Calculated properties

bare (111) face of copper, reaction Hf(NMe2)4 → Hf(NMe2)3* + NMe2* (Hf(NMe2)4 = tetrakis(dimethylamido)hafnium) at a full inhibitor layer of benzotriazole (bound by benzotriazole → C6H4N3* + ½ H2; 4.7 per nm²), less one molecule per cell,, 1.48 nm² cell, gas at 10 Pa by transition-state theory on r²SCAN+rVV10 (remark: not checked against measurements; from a constrained structure, not a true saddle; the final products' energy is unknown; the inhibitors move aside, over an unknown barrier; with estimated vibrations) => log10 of the net rate per site in s⁻¹, ignoring competing reactions (150 °C) -33.9, log10 of the net rate per site in s⁻¹, ignoring competing reactions (250 °C) -28.5, log10 of the net rate per site in s⁻¹, ignoring competing reactions (350 °C) -24.7
amorphous SiO2 with 4.1 OH per nm², reaction O-H* + MoCl5 → O-MoCl4* + HCl at a full inhibitor layer of (dimethylamino)trimethylsilane (bound by SiMe3(NMe2) + H* → SiC3H9* + C2H7N; 2.8 per nm²), less one molecule per cell,, 1.45 nm² cell, gas at 10 Pa by transition-state theory on rev-vdW-DF2//r²SCAN+rVV10 (remark: not checked against measurements; one patch of a glass that a learned potential made; the slab has a lower form; with estimated vibrations) => log10 of the net rate per site in s⁻¹, ignoring competing reactions (250 °C) -4.3, log10 of the net rate per site in s⁻¹, ignoring competing reactions (400 °C) -3.5, log10 of the net rate per site in s⁻¹, ignoring competing reactions (550 °C) -3.0
amorphous Al2O3 with 7.2×10¹⁴ OH/cm², reaction O-H* + MoCp2H2 → O-MoH(C5H5)2* + H2 (MoCp2H2 = bis(cyclopentadienyl)dihydridomolybdenum), 1.11 nm² cell, gas at 10 Pa by transition-state theory on rev-vdW-DF2//r²SCAN+rVV10 (remark: this method missed its lab check on sticking probabilities; one patch of a glass that a learned potential made; the slab has a lower form; with estimated vibrations) => log10 of the net rate per site in s⁻¹, ignoring competing reactions (150 °C) -17.3, log10 of the net rate per site in s⁻¹, ignoring competing reactions (250 °C) -14.2, log10 of the net rate per site in s⁻¹, ignoring competing reactions (350 °C) -12.0, log10 of the net rate per site in s⁻¹, ignoring competing reactions (450 °C) -10.4
amorphous HfO2 with 6.7 OH per nm², reaction O-H* + MoCl5 → O-MoCl4* + HCl, 1.19 nm² cell, gas at 10 Pa by transition-state theory on r²SCAN+rVV10 (remark: this method missed its lab check on sticking probabilities; includes a rearrangement of the surface; one patch of a glass that a learned potential made; other bonds change too; the saddle may be that of another motion; with estimated vibrations) => log10 of the net rate per site in s⁻¹, ignoring competing reactions (150 °C) 0.7, log10 of the net rate per site in s⁻¹, ignoring competing reactions (250 °C) 2.9, log10 of the net rate per site in s⁻¹, ignoring competing reactions (350 °C) 3.9, log10 of the net rate per site in s⁻¹, ignoring competing reactions (450 °C) 4.1